Task: estimate the PBE0-D3(BJ)/SMD//B3LYP-D4 result for the reaction of HOCl with Ge(OH)2(SiH3)2 in water to give HCl and Ge(OH)2(SiH3)(OSiH3) (undissociated molecules at 1 mol/L in pure water, no explicit solvent) (remark: checked against only a few measurements).
Answer: G(products) − G(reactants) at 25 °C -351.3 kJ mol⁻¹

Task: estimate the ωB97M-V/SMD//B3LYP-D4 result for the reaction of SiHF(SiH3)2 with H2O in water to give SiHF(OH)(SiH3) and SiH4 (undissociated molecules at 1 mol/L in pure water, no explicit solvent) (remark: checked against only a few measurements).
Answer: G(products) − G(reactants) at 25 °C -112.5 kJ mol⁻¹ and electronic reaction energy -98.6 kJ mol⁻¹

Task: estimate the LC-ωPBE-D3(BJ)/SMD//B3LYP-D4 result for the solution-phase reaction H2SO4 + Ga(OH)2(AsH2)(H2O) → S(O)2(OH)(OGa(OH)2(H2O)) + AsH3 (solvent: water) (undissociated molecules at 1 mol/L in pure water, no explicit solvent) (remark: checked against only a few measurements).
Answer: G(products) − G(reactants) at 25 °C -60.8 kJ mol⁻¹

Q: What does ωB97M-V/SMD//B3LYP-D4 give for the reaction of NH2OH with SiH(OSiH3)3 in water to give Si(ONH2)(OSiH3)3 and H2 (undissociated molecules at 1 mol/L in pure water, no explicit solvent) (remark: checked against only a few measurements)?
A: The G(products) − G(reactants) at 25 °C is -73.7 kJ mol⁻¹ and the electronic reaction energy is -79.7 kJ mol⁻¹.

Q: What does ωB97M-V/SMD//B3LYP-D4 give for the reaction of CH3C(O)OOH with Si(CH3)(OSiH3)3 in water to give CH3COOH and Si(OCH3)(OSiH3)3 (undissociated molecules at 1 mol/L in pure water, no explicit solvent) (remark: checked against only a few measurements)?
A: The G(products) − G(reactants) at 25 °C is -325.9 kJ mol⁻¹ and the electronic reaction energy is -336.2 kJ mol⁻¹.

Q: What does LC-ωPBE-D3(BJ)/SMD//B3LYP-D4 give for the reaction of HF with Ge(OH)2(GeH3)2 in water to give GeH4 and GeF(OH)2(GeH3) (undissociated molecules at 1 mol/L in pure water, no explicit solvent) (remark: checked against only a few measurements; the continuum hydrates HF too weakly)?
A: The G(products) − G(reactants) at 25 °C is -52.6 kJ mol⁻¹.

Q: What does LC-ωPBE-D3(BJ)/SMD//B3LYP-D4 give for the formation of BCl(OH)2 and Si(OH)4 from HCl and Si(OH)3(OB(OH)2) in an aqueous medium (undissociated molecules at 1 mol/L in pure water, no explicit solvent) (remark: checked against only a few measurements)?
A: The G(products) − G(reactants) at 25 °C is 24.6 kJ mol⁻¹.

Task: estimate the ωB97M-V/C-PCM//B3LYP-D4 result for the aqueous substitution reaction between CH3COOH and Ta(O)(OH)2(OTa(O)(OH)2) yielding Ta(O)(OH)2(OC(O)(CH3)) and Ta(O)(OH)3 (undissociated molecules at 1 mol/L in pure water, no explicit solvent) (remark: checked against only a few measurements).
Answer: G(products) − G(reactants) at 25 °C 33.0 kJ mol⁻¹

Q: What does LC-ωPBE-D3(BJ)/SMD//B3LYP-D4 give for the aqueous reaction Si(CH3)3(OSiF3) + H2O → Si(OH)(CH3)3 + SiF3(OH) (undissociated molecules at 1 mol/L in pure water, no explicit solvent) (remark: checked against only a few measurements)?
A: The G(products) − G(reactants) at 25 °C is 15.2 kJ mol⁻¹.

Q: What does ωB97M-V/SMD//B3LYP-D4 give for the aqueous reaction H3PO4 + [In(OH)3(NH2)]⁻ → NH3 + [P(O)(OH)2(OIn(OH)3)]⁻ (undissociated molecules at 1 mol/L in pure water, no explicit solvent) (remark: checked against only a few measurements)?
A: The G(products) − G(reactants) at 25 °C is -110.9 kJ mol⁻¹ and the electronic reaction energy is -137.6 kJ mol⁻¹.

Task: estimate the r2SCAN-D4/SMD//B3LYP-D4 result for the reaction of H2O with SiH(GeH3)(SiH3)2 in water to give Si(OH)(GeH3)(SiH3)2 and H2 (undissociated molecules at 1 mol/L in pure water, no explicit solvent) (remark: checked against only a few measurements).
Answer: G(products) − G(reactants) at 25 °C -39.9 kJ mol⁻¹

Task: estimate the LC-ωPBE-D3(BJ)/SMD//B3LYP-D4 result for the reaction of Si(NH2)(SiH3)2(NHSiH3) with H2O in water to give SiH3(NH2) and Si(OH)(NH2)(SiH3)2 (undissociated molecules at 1 mol/L in pure water, no explicit solvent) (remark: checked against only a few measurements).
Answer: G(products) − G(reactants) at 25 °C -29.9 kJ mol⁻¹

Task: estimate the DLPNO-CCSD(T)/CBS//B3LYP-D4 plus ωB97M-V/SMD solvation result for the aqueous reaction H3PO4 + Si(OH)3(OAl(OH)2(H2O)) → Si(OH)3(OP(O)(OH)2) + Al(OH)3(H2O) (undissociated molecules at 1 mol/L in pure water, no explicit solvent) (remark: checked against only a few measurements).
Answer: G(products) − G(reactants) at 25 °C 23.1 kJ mol⁻¹

Q: What does ωB97M-V/SMD//B3LYP-D4 give for the reaction of H2O with Si(OH)3(SiH3) in water to give Si(OH)4 and SiH4 (undissociated molecules at 1 mol/L in pure water, no explicit solvent) (remark: checked against only a few measurements)?
A: The G(products) − G(reactants) at 25 °C is -129.6 kJ mol⁻¹ and the electronic reaction energy is -115.5 kJ mol⁻¹.

Q: What does DLPNO-CCSD(T)/CBS//B3LYP-D4 plus ωB97M-V/SMD solvation give for the reaction of HF with Si(GeH3)3(OSiH3) in water to give SiF(GeH3)2(OSiH3) and GeH4 (undissociated molecules at 1 mol/L in pure water, no explicit solvent) (remark: checked against only a few measurements; the continuum hydrates HF too weakly)?
A: The G(products) − G(reactants) at 25 °C is -112.6 kJ mol⁻¹.

Task: estimate the r2SCAN-D4/SMD//B3LYP-D4 result for the aqueous reaction Si(OH)(NH2)3 + H2O → NH3 + Si(OH)2(NH2)2 (undissociated molecules at 1 mol/L in pure water, no explicit solvent) (remark: checked against only a few measurements).
Answer: G(products) − G(reactants) at 25 °C -52.9 kJ mol⁻¹

Task: estimate the ωB97M-V/SMD//B3LYP-D4 result for the aqueous reaction NH3 + Si(OH)(NHSiH3)3 → SiH3(NH2) + Si(OH)(NH2)(NHSiH3)2 (undissociated molecules at 1 mol/L in pure water, no explicit solvent) (remark: checked against only a few measurements).
Answer: G(products) − G(reactants) at 25 °C 11.2 kJ mol⁻¹ and electronic reaction energy 19.3 kJ mol⁻¹

Task: estimate the r2SCAN-D4/SMD//B3LYP-D4 result for the reaction of HF with SiF3(SiH2OH) in water to give SiHF3 and SiH2F(OH) (undissociated molecules at 1 mol/L in pure water, no explicit solvent) (remark: checked against only a few measurements; the continuum hydrates HF too weakly).
Answer: G(products) − G(reactants) at 25 °C -159.0 kJ mol⁻¹

Task: estimate the LC-ωPBE-D3(BJ)/SMD//B3LYP-D4 result for the aqueous reaction H2SO4 + Ga(OH)2(NHGa(OH)2(H2O))(H2O) → S(O)2(OH)(OGa(OH)2(H2O)) + Ga(OH)2(NH2)(H2O) (undissociated molecules at 1 mol/L in pure water, no explicit solvent) (remark: checked against only a few measurements).
Answer: G(products) − G(reactants) at 25 °C -67.5 kJ mol⁻¹

Q: What does ωB97M-V/C-PCM//B3LYP-D4 give for the reaction of H2O2 with GeH(OH)(GeH3)2 in water to give H2O and GeH(OH)(GeH3)(OGeH3) (undissociated molecules at 1 mol/L in pure water, no explicit solvent) (remark: checked against only a few measurements)?
A: The G(products) − G(reactants) at 25 °C is -362.1 kJ mol⁻¹.

Q: What does ωB97M-V/SMD//B3LYP-D4 give for the aqueous reaction Br2 + Ga(OH)2(SbH2)(H2O) → SbH2Br + GaBr(OH)2(H2O) (undissociated molecules at 1 mol/L in pure water, no explicit solvent) (remark: checked against only a few measurements)?
A: The G(products) − G(reactants) at 25 °C is -259.1 kJ mol⁻¹ and the electronic reaction energy is -259.1 kJ mol⁻¹.

Q: What does r2SCAN-D4/SMD//B3LYP-D4 give for H2O2 + Y(OH)2(OY(OH)2(H2O))(H2O) → Y(OH)2(OOH)(H2O) + Y(OH)3(H2O) in aqueous solution (undissociated molecules at 1 mol/L in pure water, no explicit solvent) (remark: checked against only a few measurements)?
A: The G(products) − G(reactants) at 25 °C is 26.4 kJ mol⁻¹.

Q: What does ωB97M-V/SMD//B3LYP-D4 give for the aqueous reaction H2O + [B(OH)3(OSiH3)]⁻ → [B(OH)4]⁻ + SiH3(OH) (undissociated molecules at 1 mol/L in pure water, no explicit solvent) (remark: checked against only a few measurements)?
A: The G(products) − G(reactants) at 25 °C is 7.0 kJ mol⁻¹ and the electronic reaction energy is 20.9 kJ mol⁻¹.

Q: What does r2SCAN-D4/SMD//B3LYP-D4 give for the aqueous reaction HF + SiF(OH)(SiH3)2 → SiF2(OH)(SiH3) + SiH4 (undissociated molecules at 1 mol/L in pure water, no explicit solvent) (remark: checked against only a few measurements; the continuum hydrates HF too weakly)?
A: The G(products) − G(reactants) at 25 °C is -157.2 kJ mol⁻¹.

Task: estimate the r2SCAN-D4/SMD//B3LYP-D4 result for the formation of SiF4 and H2SO4 from HF and SiF3(OS(O)2(OH)) in an aqueous medium (undissociated molecules at 1 mol/L in pure water, no explicit solvent) (remark: checked against only a few measurements; the continuum hydrates HF too weakly).
Answer: G(products) − G(reactants) at 25 °C -63.9 kJ mol⁻¹

Q: What does DLPNO-CCSD(T)/CBS//B3LYP-D4 plus ωB97M-V/SMD solvation give for the aqueous reaction H2O + [SiH(OH)(BH3)(SiH3)]⁻ → [Si(OH)2(BH3)(SiH3)]⁻ + H2 (undissociated molecules at 1 mol/L in pure water, no explicit solvent) (remark: checked against only a few measurements)?
A: The G(products) − G(reactants) at 25 °C is -72.8 kJ mol⁻¹.

Task: estimate the LC-ωPBE-D3(BJ)/SMD//B3LYP-D4 result for the aqueous reaction CH3C(O)OOH + H14Si9 (SMILES [SiH2]1[SiH]2[SiH2][SiH]3[SiH2][SiH]1[SiH2][SiH]3[SiH2]2) → CH3COOH + H14OSi9 (SMILES O1[SiH2][SiH]2[SiH2][SiH]3[SiH2][SiH]1[SiH]([SiH2]2)[SiH2]3) (undissociated molecules at 1 mol/L in pure water, no explicit solvent) (remark: checked against only a few measurements).
Answer: G(products) − G(reactants) at 25 °C -467.2 kJ mol⁻¹

Task: estimate the ωB97M-V/C-PCM//B3LYP-D4 result for the aqueous reaction H2O + Si(OH)3(OSiF2(OSi(OH)3)) → Si(OH)4 + Si(OH)3(OSiF2(OH)) (undissociated molecules at 1 mol/L in pure water, no explicit solvent) (remark: checked against only a few measurements).
Answer: G(products) − G(reactants) at 25 °C 6.7 kJ mol⁻¹

Task: estimate the r2SCAN-D4/SMD//B3LYP-D4 result for the solution-phase reaction CH3COOH + SiF(NH2)2(NHSiH3) → SiF(NH2)2(OC(O)(CH3)) + SiH3(NH2) (solvent: water) (undissociated molecules at 1 mol/L in pure water, no explicit solvent) (remark: checked against only a few measurements).
Answer: G(products) − G(reactants) at 25 °C -18.6 kJ mol⁻¹

Q: What does ωB97M-V/SMD//B3LYP-D4 give for the reaction of H2SO4 with Si(OH)4 in aqueous solution to form H2O and Si(OH)3(OS(O)2(OH)) (undissociated molecules at 1 mol/L in pure water, no explicit solvent) (remark: checked against only a few measurements)?
A: The G(products) − G(reactants) at 25 °C is 14.4 kJ mol⁻¹ and the electronic reaction energy is -3.3 kJ mol⁻¹.

Task: estimate the LC-ωPBE-D3(BJ)/SMD//B3LYP-D4 result for the reaction of H2O with Ge(GeH3)3(SiH2OH) in water to give SiH2(OH)2 and GeH(GeH3)3 (undissociated molecules at 1 mol/L in pure water, no explicit solvent) (remark: checked against only a few measurements).
Answer: G(products) − G(reactants) at 25 °C -77.0 kJ mol⁻¹

Q: What does DLPNO-CCSD(T)/CBS//B3LYP-D4 plus ωB97M-V/SMD solvation give for the reaction of HF with SiH(OH)2(OSiH3) in water to give SiH3(OH) and SiHF(OH)2 (undissociated molecules at 1 mol/L in pure water, no explicit solvent) (remark: checked against only a few measurements; the continuum hydrates HF too weakly)?
A: The G(products) − G(reactants) at 25 °C is -29.6 kJ mol⁻¹.